Calculated properties

Formula, Space group, System, Method, Vacuum work function [eV]
Sc₄Y, "I4/m, no. 87", "(110) surface, slab thickness = 5.2 Å", DFT (LDA), 3.11
Cu₄MnPd₄, "I4/mmm, no. 139", "(110) surface, slab thickness = 11.1 Å", HISS, 4.79